Simulation summary

According to r2SCAN+rVV10 shifted to the HSE06 gap, C18H10S2 (space group P21/c, monoclinic) has a direct absorption edge (α = 1 μm⁻¹) of 3.07 eV, a computed optical absorption onset relative to Eg of 0.10 eV, a direct absorption edge (α = 10 μm⁻¹) of 3.30 eV, an absorption coefficient at 589 nm from direct transitions of 0.00 per μm and a η_max of an ideal 0.5 μm thick solar cell (direct transitions only) of 3.6 %.

At the DFT-r2SCAN level, NaLiCu2Cl4 (space group I-42m) shows an average electron effective mass of 0.41 mₑ.